Calculated properties

Q: What does r2SCAN give for BaPr₂PdO₅(201) (P4/mbm)?
A: The surface formation energy is 1.38 J m⁻².

Task: estimate the r2SCAN result for CuCd₂AlS₄(110) (I4̄2m).
Answer: surface formation energy 0.54 J m⁻²

Q: What does r2SCAN give for NbBe₈Sn₇As₁₆(100) (I4̄)?
A: The surface formation energy is 0.83 J m⁻².

Q: What does r2SCAN give for ZnGeTeO₆ (P312)?
A: The r2SCAN-calculated ε_inf is 3.90.

Q: What does r2SCAN+rVV10 give for Ge5Se7 (C2/m)?
A: The compression modulus is 32 GPa.

Q: What does r2SCAN give for In7V8WO32 (C2/m)?
A: The rigidity modulus is 45 GPa and the modulus of elasticity in tension is 116 GPa.

Q: What does r2SCANh give for BiIn₂₄Al₇N₃₂ (P1)?
A: The formation energy per atom is -0.35 eV/atom.

Q: What does r2SCAN give for SmBi2O4Cl (P4/mmm)?
A: The elongation of the Wulff shape is 1, the equilibrium crystal shape (ECS) flatness is 1.95, the mean specific surface energy of the Wulff polyhedron is 0.55 J m⁻², the nanoparticle formation energy (size 5 nm) is -2.120 eV/atom and the Wulff shape sphericity Ψ is 0.85.